First-principles data

[r²SCAN] EuPPd [P63/mmc], neutral Pd monovacancy, at the Pd-rich extreme: defect formation energy without geometry optimisation = 1.45 eV, change in net magnetic moment = 0.2 Bohr magnetons